DFT results

HSE06 gives Na at the Si position (Na_Si) in 3C-SiC a minimum Na–C interatomic distance in charge state +1 of 2.23 Å and a Na dopant offset from the lattice site at q = +1 of 0.00 Å.